Calculated properties

[PW6B95-D3(BJ)//ωB97X-D3(BJ)] gas-phase ligand exchange between HfCl4 and AlH(CH3)2 to form HfHCl3 and Al(CH3)2Cl (remark: not checked against measurements): ΔrH(298 K) = 27.3 kJ mol⁻¹
[ωB97M-V//ωB97X-D3(BJ)] gas-phase reaction MoO2Br2 + SiH3OH → MoO(OSiH3)(OH)Br2, second reactant: a molecular model of a lone silanol, in its smallest model; surface modeled: silica (remark: not checked against measurements): ΔrH(298 K) = -17.0 kJ mol⁻¹, free enthalpy of reaction ΔrG at 100 °C and 1 bar = 43.8 kJ mol⁻¹, free enthalpy of reaction ΔrG at 200 °C and 1 bar = 60.7 kJ mol⁻¹, free enthalpy of reaction ΔrG at 300 °C and 1 bar = 77.4 kJ mol⁻¹, free enthalpy of reaction ΔrG at 400 °C and 1 bar = 94.0 kJ mol⁻¹
[ωB97M-V//ωB97X-D3(BJ)] formation of CoCl and SiH3Cl from CoCl2 and SiH3 via gas-phase abstraction (remark: this method missed its lab check on transition metals' reaction enthalpies): ΔrH(298 K) = -70.3 kJ mol⁻¹, free enthalpy of reaction ΔrG at 100 °C and 1 bar = -67.8 kJ mol⁻¹, free enthalpy of reaction ΔrG at 200 °C and 1 bar = -67.5 kJ mol⁻¹, free enthalpy of reaction ΔrG at 300 °C and 1 bar = -67.2 kJ mol⁻¹, free enthalpy of reaction ΔrG at 400 °C and 1 bar = -66.9 kJ mol⁻¹
[r2SCAN-D4//ωB97X-D3(BJ)] TaF5 + Si2H6 → Ta(SiH3)F4 + SiH3F (silylation, gas phase) (remark: not checked against measurements): ΔrH(298 K) = 57.8 kJ mol⁻¹
[CCSD(T)//ωB97X-D3(BJ)] TaBr5 + SiH2Cl2 → Ta(SiHCl2)Br4 + HBr (silylation, gas phase) (remark: not checked against measurements): ΔrH(298 K) = 106.4 kJ mol⁻¹
[optB88-vdW//PBE0-D3(BJ)] gas-phase reaction Rh(EtCp)(chd) → Rh(EtCp) + chd, chd: 1,3-cyclohexadiene (remark: not checked against measurements): ΔrH(298 K) = 342.0 kJ mol⁻¹
[r2SCAN-D4//PBE0-D3(BJ)] gas-phase reaction GaH2(NMe2) → GaH3 + MeN=CH2 (remark: not checked against measurements): ΔH_rxn at 298 K = 153.7 kJ mol⁻¹
[ωB97M-V//PBE0-D3(BJ)] gas-phase reaction InCl2(O2CH) → InHCl2 + CO2 (remark: not checked against measurements): ΔH_rxn at 298 K = 69.5 kJ mol⁻¹, G(products) − G(reactants) at 298 K and 1 bar = 24 kJ mol⁻¹, G(products) − G(reactants) at 500 K and 1 bar = -9 kJ mol⁻¹, G(products) − G(reactants) at 700 K and 1 bar = -41 kJ mol⁻¹
[ωB97M(2)//PBE0-D3(BJ)] gas-phase reaction VBr4 + NH3 → VBr3(NH2) + HBr (remark: not checked against measurements): ΔH_rxn at 298 K = 49.2 kJ mol⁻¹
[CCSD(T)//ωB97X-D3(BJ)] vapor-phase BH3 addition to MoO2Cl2 producing MoH(O)(BH2O)Cl2 (remark: not checked against measurements): ΔrH(298 K) = -63.6 kJ mol⁻¹
[r2SCAN-D4//ωB97X-D3(BJ)] gas-phase reaction Hf(CH3O)3Cp + cyclo[OSiH2OSiH2OSiH2] → Hf(OSiH2OSiH2OSiH2OCH3)(CH3O)2Cp, second reactant: a molecular model of a siloxane ring of three Si; surface modeled: silica (remark: not checked against measurements; the new group bends back onto the metal, which a surface may not allow; a species has a lower, rearranged form; the bond is only partly broken in the product): ΔrH(298 K) = -54.6 kJ mol⁻¹
[ωB97M(2)//PBE0-D3(BJ)] gas-phase reaction TiCp2Me2 + H2O → TiCpMe2(OH) + CpH (remark: not checked against measurements): ΔH_rxn at 298 K = 27.3 kJ mol⁻¹